{"formula": "barium magnesium phosphide BaMg2P2", "sg": "P-3m1", "xc": "PBEsol", "calculated direct band gap [eV]": 1.704}
{"formula": "ordered Hf0.5Zr0.5S2", "case": "2D sheet, biaxial in-plane strain ε = +1.5%", "xc": "PBEsol", "calculated direct band gap [eV]": 1.262}